Simulation summary

Formula  Symmetry  System  Theory  Mean separation of the defect's nitrogen atom from 2 neighbouring oxygen atoms [angstrom]
HfO2  Pca21  N on O's site next to Sc on Hf's site, charge +3, at a 3-fold site of O, C1 symmetry  HSE06 at r2SCAN's lattice  1.341